DFT results

r²SCAN run on Ru2Y3La2 (C2/m, #12) finished: volume = 28.1 Å³/atom
r²SCAN+U run on NiSeO2 (P1, #1) finished: volume = 14.8 Å³/atom
r²SCAN run on SrCrRuP2 (I-4m2) finished: volume = 18.5 Å³/atom
r²SCAN run on Sn4Ti3Y2 (Pnma, #62) finished: volume = 22.6 Å³/atom